At the r2SCAN, against HSE06's band edges level, Co at the Ge position in Cd1 Ge2 P4 Zn1 (I4̄) shows a depth of the donor charge transition level from the CBM of 1.52 eV, an acceptor charge transition level referenced to the VBM of 0.72 eV and a min(E_T − E_V, E_C − E_T) for the deepest defect level of 0.72 eV.
According to a hydrogen-like model (on r2SCAN+rVV10's band mass), Br at an interstitial site in beta-indium monoselenide (remark: a hydrogen-like estimate) has a depth of the donor charge transition level from the CBM of 0.02 eV and a min(E_T − E_V, E_C − E_T) for the deepest defect level of 0.02 eV.
According to a hydrogen-like model (on r2SCAN's band mass), H at an interstitial site in wurtzite cadmium selenide (P6₃mc) (remark: a hydrogen-like estimate) has a depth of the donor charge transition level from the CBM of 0.02 eV and a min(E_T − E_V, E_C − E_T) for the deepest defect level of 0.02 eV.
At the r2SCAN+rVV10, against HSE06's band edges level, F at an interstitial site in ordered Hg₀.₇₅Cd₀.₂₅Te (P4̄3m) shows a depth of the donor charge transition level from the CBM of 0.24 eV, an acceptor charge transition level referenced to the VBM of 0.09 eV and a min(E_T − E_V, E_C − E_T) for the deepest defect level of 0.09 eV.